Simulation summary

cubic Cu in Fm-3m, no. 225, Si-Si pair (Si on Cu's site), 108-site supercell, 2.72 Å apart, on lattice sites 2.53 Å apart, sharing 4 host neighbours; RPBE on rescaled r2SCAN geometries (remark: the same calculation in r2SCAN missed its lab check on indium's pairs in Cu and Ag); binding energy of the complex (positive if association is favoured): -0.130 eV